monoclinic ScLa₂SbTe₆ (space group Cm) by r2SCAN+D3(BJ) -> lowest optical phonon at the zone centre (negative if imaginary) 36.36 cm⁻¹
tetragonal PtLaAs (space group I4₁md), +3% (110) biaxial strain by GGA-PBEsol -> lowest optical phonon at the zone centre (negative if imaginary) 39.31 cm⁻¹
tetragonal NbLi₃O₄ (space group I4̄2m) by AM05 -> lowest optical phonon at the zone centre (negative if imaginary) 241.7 cm⁻¹
rhombohedral AlCo₃Zr₂ (space group R3̄m) by HSE -> lowest optical phonon at the zone centre (negative if imaginary) 95.01 cm⁻¹
orthorhombic RbCs₃Br₄ (space group Cmmm), +3% strain applied along the [001] axis by r²SCAN -> lowest optical phonon at the zone centre (negative if imaginary) 22.75 cm⁻¹, mean electronic relative permittivity 2.429, long-wavelength refractive index (mean over directions) 1.559
orthorhombic Nb₂Hf₂CN₂ (space group Imm2) by GGA-PBEsol -> lowest optical phonon at the zone centre (negative if imaginary) 127.3 cm⁻¹
GeBiTe3 (space group R-3), on the lattice of GeSbTe3 by r2SCAN+D3(BJ) -> lowest optical phonon at the zone centre (negative if imaginary) 30.56 cm⁻¹
tetragonal MnBaGe (space group P4/nmm), -3% (100) biaxial strain by PET-OMat-S (machine-learned potential) -> lowest optical phonon at the zone centre (negative if imaginary) 53.44 cm⁻¹